Calculated properties

HSE06 gives a substitutional S impurity at the O site in alpha-quartz GeO₂ (P3₁21) (charge state +1, total spin 1/2, approximate point group C1) (remark: a lower, rearranged state exists) a total spin population on the Ge atoms of -0.01 electrons, a total spin population on the O atoms of 0.17 electrons and a total spin population on the S atoms of 0.83 electrons.

RPBE ΔSCF on r2SCAN+rVV10 geometries gives a surface Ta atom (bonded to 5 N, and to N of the adsorbate; 0.5 Å below the adsorbate-free surface's top heavy atom; one of 3 alike) beside intact adsorbed Hf(NEtMe)4 on structurally distorted (100)-oriented cubic TaN with a bare surface (adsorbed at an areal density of 0.65/nm²) (remark: its lab check passed, but had no case like this; the thin slab distorts; the surface is metastable, as it has a lower form; the slab is probably too thin, so it may be 0.4 eV off) a Ta 4f7/2 relative binding energy (substrate line set to zero) of -0.10 eV.

optB88-vdW//rev-vdW-DF2 predicts that the fragmentation of adsorbed SiH₂Cl₂ into adsorbed SiH₂Cl and one chlorine adatom on the Si-terminated (111) face of C54 TiSi₂ precovered with iodine at an areal density of 5.9 atoms/nm² (supercell area of 1.36 nm²) (remark: the same calculation in rev-vdW-DF2 missed its lab check on clean surfaces' barriers; the layer has a lower arrangement that the search missed; the surface itself rearranges; counts from the reactant's rearranged layer; the saddle is mainly another motion than the bond's breaking) has an apparent activation energy relative to the gas-phase reactant of 0.92 eV.

ωB97M-V/SMD//B3LYP-D4 with 12 explicit outer waters and a learned potential's vibrations predicts that the aqueous conversion of [Sn(C3H2O4)2(H2O)2] (octahedral, singlet, ligand bound by 4 carboxyl O) to [Sn(C3H2O4)(C3H3O4)(OH)(H2O)2] (octahedral, singlet, ligand bound by 3 carboxyl O, protonated at carboxyl O) (balanced by liquid water; ligand, in any protonation state: malonate) (remark: not checked against measurements; unsure by about 10 kJ/mol) has a change in standard Gibbs free energy at 25 °C of 4.0 kJ mol⁻¹.

r²SCAN predicts that an O atom (bonded to 4 Zn; 3.34 Å from the defect) at an O vacancy (charge +2; the missing O was bonded to 1 Ga and 3 Zn; nearest metals Zn at 1.8 Å, Zn at 2.1 Å, Zn at 2.3 Å, Ga at 2.5 Å and Zn at 3.2 Å) in amorphous gallium zinc oxide with an atomic Ga:Zn ratio of 1:5 (remark: such values missed their lab check; a learned potential made the glass) has an electric quadrupole coupling constant C_Q of the O-17 nucleus of -1.68 MHz and a ηQ of 0.64.

r2SCAN+rVV10 predicts that the etch step *TaBr2 + *Br → TaBr3(g) (the Ta is an adatom, and takes Br from the terrace) on Ta(110) with 3.3 Br/nm² on the terrace (1.23 nm² supercell) (remark: not checked against measurements; other bonds change too) has a kinetic barrier of 0.87 eV and a barrier for the reverse step, starting from an intermediate of 0.42 eV.

r²SCAN gives a complex of a substitutional Ge impurity at the Y site and a substitutional Hf impurity at the Y site in cubic Y₂O₃ (0 charge state, at the Y site coordinated by 6 O (2.28 Å) and the one coordinated by 6 O (2.25–2.33 Å)) (remark: such values missed their lab check) an O 1s binding energy shift relative to defect-free bulk in the initial-state approximation (single atom 3.4 Å from the defect centre) of 0.12 eV, an O 1s binding energy shift relative to defect-free bulk in the initial-state approximation (single atom 3.6 Å from the defect centre) of 0.48 eV, an O 1s binding energy shift relative to defect-free bulk in the initial-state approximation (single atom 3.7 Å from the defect centre) of 0.41 eV and an O 1s binding energy shift relative to defect-free bulk in the initial-state approximation (single atom 3.9 Å from the defect centre) of 0.20 eV.

HSE06-D3(BJ)//r2SCAN+rVV10 predicts that the etch step (*C)3CH + HF(g) → (*C)2CHF + *CH (HF breaking the C-C back bond) on 1 ML H on diamond(111), i.e. one H atom per top-layer C atom (cell area 0.88 nm²) (remark: r2SCAN+rVV10 missed its lab check on barriers) has a forward barrier from the adsorbed state of 5.69 eV, a relative TS energy (separated reactants = 0) of 5.59 eV and an Ea (reverse) of 0.52 eV.

transition-state theory on rev-vdW-DF2//r2SCAN+rVV10 gives the etch step Cl2(g) → Cl (on the site's neighbour Si) + Cl (on the site's own Si), with the surface's Si-Si parted (the first reaction of Cl2 near the Si-Si back bond of (*O)(*Si)(*SiCl)SiCl; O inserted in one of its back bonds) on Cl-terminated Si(100)-(2×1) (one Cl per dimer atom) (cell area 1.18 nm²) (remark: r2SCAN+rVV10 missed its lab check on barriers; another bond may react more easily) a log10(r/s⁻¹) for barrier crossing per vacant site from the gas at 1 Torr and 25 °C of -2.4, a log10(r/s⁻¹) for barrier crossing per vacant site from the gas at 1 Torr and 250 °C of -0.3, a log10(r/s⁻¹) for barrier crossing per vacant site from the gas at 1 Torr and 600 °C of 1.0, a log₁₀[k(25 °C)/s⁻¹] for reaction from the adsorbed complex of 4.2 and a log₁₀[k(250 °C)/s⁻¹] for reaction from the adsorbed complex of 7.4.

HSE06 predicts that a complex of a substitutional S impurity at the O site and a substitutional Sc impurity at the Hf site in monoclinic HfO₂ (charge 0, spin 1/2, on the O site with 3 Hf at a mean 2.08 Å, about C1 symmetry, nucleus: Hf with 6 O at 2.04 to 2.21 Å and 1 S at 2.85 Å, 2.85 Å from the atom with the most spin) (remark: this charge is never the stable one) has an integrated spin magnetization in the atom's Voronoi volume of 0.026 electrons, a l = 1 component of the spin population in the atom's PAW sphere of 0.001 electrons and a Nd↑ − Nd↓ in the atom's PAW sphere of 0.012 electrons.

HISS predicts that a substitutional Pt impurity at the Al site in wurtzite AlN (total magnetization (μB): 1 for q = -2, 0 for q = -3) has a mass-weighted displacement ΔQ between charge states -2 and -3 of 6.06 amu^½ Å and a maximum ionic displacement between the -2 and -3 charge states of 0.40 Å.

RPBE on r2SCAN geometries gives Y migration by the vacancy mechanism in WSi2 (I4/mmm) (on W's site, paired with a vacancy of W) (remark: not checked against measurements; an upper bound; activation energies built on it missed their lab check) a migration barrier within the (001) plane of 5.74 eV, an upper bound on the barrier to 3D long-range migration, Em of 8.91 eV and a maximum saddle-point energy of the dopant-moving jumps, with the lowest dopant–vacancy pair as zero of 5.52 eV.

r2SCAN+rVV10 gives the reaction Si-C + HCl → Si-Cl + H-C of one molecule with one Si-C bond in silicon oxycarbide (amorphous, 9 at% C, 0 at% H, model formula Si₄₂C₁₀O₆₄) (r(Si–C) = 1.88 Å, one bond chosen for a low product energy, attacked SiO_3C_1, leaving CSi_4, angles to the bond 108°, 110°, 128°) (remark: this method missed its lab check on reaction energies; the glass is a bond-switching model) a Gibbs energy of reaction ΔrG (25 °C, all partial pressures 1 bar) of -1.23 eV, a Gibbs energy of reaction ΔrG (400 °C, all partial pressures 1 bar) of -0.63 eV and a Gibbs energy of reaction ΔrG (900 °C, all partial pressures 1 bar) of 0.16 eV.

HSE06 gives an O vacancy near the interface of amorphous SiO2 on β-Ga2O3(-201) (1.7 Å into the β-Ga2O3 from interface 1, at a site bonded to 3 Ga) (remark: one site in one model; a metastable level; a nearby site is lower; a lower state of another sort isn't counted; not converged with the cell's size; this method missed its lab check; includes rebonding) a vertical level above valence band of β-Ga2O3 (charge +1 to +2) of 1.46 eV, an ionic relaxation energy in charge state +2 after a vertical transition from charge state +1 of 1.69 eV and a mass-weighted displacement ΔQ between charge states +2 and +1 of 8.7 amu^½ Å.

HSE06-D3(BJ)//r2SCAN+rVV10 gives the reaction WCl5 → WCl4* + Cl* (dissociative adsorption) on bare α-Al2O3(0001) (cell area 1.37 nm²) (remark: not checked against measurements) an energy change on forming the product from the separated reactants of -3.49 eV and a ΔE from isolated reactants to the product in its lowest-energy configuration found of -3.98 eV.

HSE06 on r2SCAN geometries gives an In atom (neighbours O at 2.01, 2.07, 2.12, 2.17 and 2.40 Å; nearest metal In at 2.93 Å; 2.29 Å from the defect) at an O vacancy (charge +2; the missing O was bonded to 3 In; nearest metals In at 2.3 Å, In at 2.3 Å, In at 2.4 Å, Zn at 3.1 Å and In at 3.6 Å) in amorphous indium zinc oxide with an atomic In:Zn ratio of 2:1 (remark: such values missed their lab check, which had only other elements; a learned potential made the glass) a nuclear quadrupole interaction constant C_Q(¹¹⁵In) of -365 MHz and a ηQ of 0.10.

r²SCAN predicts that F on O's site next to interstitial H in HfZrO4 (Pc) (on the O site with 1 Hf + 2 Zr neighbours at a mean 2.11 Å, net spin 1 μB at charge +1 and 0 μB at charge 0, in a metastable form at charge 0) (remark: one charge is never the lowest (negative U); such values missed their lab check) has an E(q = +1, Req of q = 0) − E(q = +1, Req of q = +1) of 1.18 eV, a dimensionless Huang–Rhys coupling constant S for the defect relaxing in charge state +1 from its charge 0 geometry of 46, a ħω_eff, charge state q = +1, along the +1/0 configuration coordinate of 21 meV and a ħω_eff, charge state q = 0, along the +1/0 configuration coordinate of 24 meV.

PBEsol (partly with r2SCAN force constants) + T-matrix and Boltzmann transport predicts that the C interstitial in 3C-GaP (defect charge +1, spin moment 1 μB, 1×10²⁰ defects per cm³, phonon-electron scattering not included) (remark: the same calculation in r2SCAN missed its lab check on dopants that give free carriers; the defect's scattering is probably a little low; leaves out scattering by the defect's spin or reorientation; from a small supercell, whose images affect the defect strongly) has a κph at 300 K for a 20 nm phonon-boundary scattering length of 5.95 W m⁻¹ K⁻¹, a κph at 300 K for a 100 nm phonon-boundary scattering length of 11.4 W m⁻¹ K⁻¹ and a κph at 300 K for a 1000 nm phonon-boundary scattering length of 19.0 W m⁻¹ K⁻¹.

r2SCAN+rVV10//rev-vdW-DF2 gives CH₃/Si-terminated CoSi₂(111) with an Co precoverage of 5.4 nm⁻² (supercell area of 1.12 nm²) (remark: the same calculation in rev-vdW-DF2 missed its lab check on clean surfaces; may include the slab's own magnetism; the program warned about an electronic state) an E_ads (negative if bound) of -1.99 eV and an adsorption energy relative to that on the clean surface (positive = destabilized) of 0.34 eV.

optB88-vdW//rev-vdW-DF2 gives CH dissociation (CH* → C* + H*) on Ir(111) with atomic oxygen preadsorbed at 9.7 nm⁻² (supercell area of 1.03 nm²) (remark: not checked against measurements; the layer rearranges into a higher form than its reference, and a lower one may exist; the search may have missed a lower arrangement of the layer) a reaction energy relative to isolated adsorbed species, without coadsorbate interactions of 1.60 eV.

ωB97M-V/SMD//B3LYP-D4 predicts that the aqueous Al(OH)₂(H₂O)-OAl(OH)₂(H₂O) + H₂O₂ reaction (Al–O cleaved, etchant O–O bond preserved, Al₂O₃ cluster model) (3 extra explicit H2O, [etchant] = 1 M, incoming ligand coordinates to the metal first) (remark: this method missed its lab check; includes the metal's uptake of water; the metal may hold too few waters; forms with a further bridge, which can be much lower, were left out) has a Gibbs energy change ΔG for forming the prereaction complex from the separated reactants at 25 °C of -15.9 kJ mol⁻¹, a ΔG of the second intermediate vs. separated reactants (bond intact, new ligand other than H2O on the metal, 25 °C) of -11.1 kJ mol⁻¹ and a ΔG(TS3, Al–O cleavage + H transfer) vs. separated reactants at 25 °C of 34.9 kJ mol⁻¹.

rev-vdW-DF2 predicts that Sc in place of one Si atom 2.1 Å below the Ru/Si-terminated CsCl-type RuSi(110) surface has a vertical offset of Sc above the highest atoms of the clean substrate of -2.09 Å, an off-site relaxation distance of scandium of 0.01 Å, a distance from the scandium atom to its nearest ruthenium neighbor of 2.57 Å, a distance from the scandium atom to its nearest silicon neighbor of 2.90 Å, a Sc Bader charge of 1.35 e and a largest host-lattice atomic displacement u_max of 0.15 Å.

r²SCAN predicts that interstitial O near the interface of Hf0.5Zr0.5O2/SiO2 on Si(001) (0.9 Å into the amorphous SiO2 from interface 1, the upper (001) face of Si against SiO2, bonded to 2 Si at charge +1, bonded to 2 Si at charge -2) (remark: one site in one model; shallow levels aren't counted; the defect moves or rebonds away from this site; its depth differs with its charge) has a charge state of lowest formation energy over the whole Si band gap of -2 e.

RPBE//rev-vdW-DF2 gives the reaction Ti(N(CH3)2)3Cp(g) + SiCl4(g) + 8 H2(g) → TiSi(s) + 3 HCN(g) + 8 CH4(g) + 4 HCl(g) (remark: this method missed its lab check, putting depositions too far uphill) a ΔE_elec of reaction of -0.96 eV, a free energy of reaction, ΔGr, at 200 °C and a partial pressure of 1 bar for each gas of -4.71 eV, a free energy of reaction, ΔGr, at 300 °C and a partial pressure of 1 bar for each gas of -5.57 eV and a free energy of reaction, ΔGr, at 400 °C and a partial pressure of 1 bar for each gas of -6.40 eV.

r²SCAN predicts that a lattice B atom given an initial recoil energy in BN (hexagonal BN structure, atom with 3 N neighbours, 192 atoms at 0 K, lattice from r2SCAN+rVV10, recoil direction [0.82 0.18 -1 0.92] (69° from a bond), passing 0.7 Å from the B atom 4.3 Å along the path, one run with a 35.7 eV recoil) (remark: not checked against measurements; run without spin, though a magnetic state lies lower) has a total formation energy of the relaxed residual defects of 15.69 eV.

binary-encounter-Bethe (BEB) theory on G0W0 levels//ωB97X-D3(BJ) predicts that gaseous Cu(nacnac)(NCMe) (name: (acetonitrile)(N,N'-dimethyl-2,4-pentanediiminato)copper) (remark: not checked against measurements) has a rate coefficient for ionization by electron impact (Maxwell–Boltzmann distribution, k_BT_e = 2 eV) of 1.6e-15 m³/s, a rate coefficient for ionization by electron impact (Maxwell–Boltzmann distribution, k_BT_e = 3 eV) of 9.1e-15 m³/s, a rate coefficient for ionization by electron impact (Maxwell–Boltzmann distribution, k_BT_e = 5 eV) of 4.9e-14 m³/s and a rate coefficient for ionization by electron impact (Maxwell–Boltzmann distribution, k_BT_e = 10 eV) of 2.3e-13 m³/s.

r²SCAN predicts that a Ga atom (bonded to 4 O at 1.80 to 1.89 Å) (the highest in coupling of 3 such) in amorphous gallium zinc oxide with an atomic Ga:Zn ratio of 5:1 (quenched sample no. 7, free of defects) (remark: such values missed their lab check; a learned potential made the glass) has a ⁷¹Ga quadrupolar coupling constant C_Q of 30.1 MHz and a ηQ of 0.25.

LAK on r2SCAN+rVV10 geometries gives Se-site-doped 2H-WSe₂ (P63/mmc) with an atomic ratio Cl/(Se + Cl) of 2.08% (6.7×10²⁰ cm⁻³) (bulk layered compound, periodic impurities in the neutral charge state, lattice vectors from r2SCAN+rVV10 before doping, SOC off) (remark: the same calculation in HSE06 missed its lab check; the sampled k-points may miss some valleys) an optical effective mass for the same electron doping modelled by a uniform neutralising background instead of dopants of 0.567 mₑ and an unscreened ħω_p (undoped host, same electron count, jellium background) of 1.28 eV.

r2SCAN-D4/SMD//B3LYP-D4 predicts that the aqueous oxidation of the Si-Ge bond of SiH(GeH3)2-GeH3 (a cluster model of SiGe) by H2O2 with NH3 (3 further explicit waters, etchant at 1 mol/L, its parts already together, multistep oxidation) (remark: this method missed its lab check; the change with temperature is unreliable; ωB97M-V's barriers for Ge and SiGe are far above those from measured etch rates) has a log10 of the per-bond transition state theory rate in s⁻¹ at 80 °C with 1 M preformed etchant complex of 2.5.

r2SCAN molecular dynamics gives the recoil ejection of W from the surface of initially clean W(110) with 4.7 H atoms added per nm² (single MD trajectory, 11.54 eV outward normal recoil of W (10 W-W, 2 W-H surface bonds, depth 1.11 Å below the top atom), cell area 0.85 nm², 0 K) an instantaneous restoring force experienced by W at time 161.42 fs of 1.28 eV/Å, an instantaneous restoring force experienced by W at time 210.32 fs of 0.64 eV/Å and an instantaneous restoring force experienced by W at time 271.33 fs of 0.27 eV/Å.

a mean-field microkinetic model on rev-vdW-DF2 (worse than guessing on published processes) predicts that thermal ALD of Pt on Pt(111) from Pt(MeCp)(CH3)3, then HI, then H2 (doses: 10 Pa for 2 s then 100 Pa for 10 s then 100 Pa for 10 s, with 5 s purges) (remark: this model missed its lab check; the model has no sink for the precursor's carbon, so any that stays limits growth; no growth of Pt; that may be false, as this functional puts deposition too far uphill) has a net number of Pt atoms deposited per unit area per cycle at 200 °C of 0.00 atoms/nm².

harmonic transition-state theory on optB88-vdW//rev-vdW-DF2 gives the elementary step SiBr₃Cl* → SiBr₂Cl* + Br* on the Si-terminated (210) surface of HfSi (cell with b < c < a) (remark: the same calculation in rev-vdW-DF2 missed its lab check on barriers) a base-10 logarithm of the forward reaction rate constant in s⁻¹ at 200 °C of 11.6, a base-10 logarithm of the forward reaction rate constant in s⁻¹ at 300 °C of 11.8, a base-10 logarithm of the forward reaction rate constant in s⁻¹ at 400 °C of 12.0, a log10 of the reverse rate constant in s⁻¹ at 300 °C, per site at unit coverages of -10.1 and a log10 of the reactive uptake coefficient per gas-surface collision at T = 300 °C of 0.0.